Compound & System & Method & Remark & Result \\
\hline
a-Si$_3$N$_4$ surface at coverages of 4.3 nm⁻² for NH$_2$ and 4.3 nm⁻² for NH & etch step (*N)3Si(NH2) + HF(g) + H2O(g) → (*N)2SiF(NH2) + *NH + H2O(g) (HF breaking the Si-N back bond, with H2O as the proton's relay), four-coordinate Si site, Si-N = 1.72/1.75/1.77/1.77 Å in the initial state, 1.77 Å bond dissociates, 1.16 nm² periodic cell & rev-vdW-DF2//r2SCAN+rVV10 & r2SCAN+rVV10 missed its lab check on barriers; a higher saddle may lie on the way; a lower path may exist; a proton is already shared or passed in the adsorbed state; its edge-sharing tetrahedra may be unusually reactive; one patch of a glass that a learned potential made; one site of one small amorphous model; the surface is metastable, as it has a lower form & activation barrier relative to the adsorbed reactants 1.91 eV \\
α-cristobalite SiO2(101) with 4.9 single silanols per nm² & etch step (*O)2GeF2 + HF(g) + H2O(g) → (*O)GeF3 + *OH + H2O(g) (HF breaking the Ge-O back bond, with H2O as the proton's relay; once the site has reacted with 1 HF; Ge in place of the reacting Si atom), 1.63 nm² cell & HSE06-D3(BJ)//r2SCAN+rVV10 & r2SCAN+rVV10 missed its lab check on barriers; the saddle may be that of another motion & activation barrier relative to the adsorbed reactants 0.97 eV; ΔE‡ measured from the separated reactants -0.46 eV; E$_a$,rev (from an intermediate) 0.51 eV; overall activation energy (maximum energy rise from any state to any later state, desorption included) 1.20 eV \\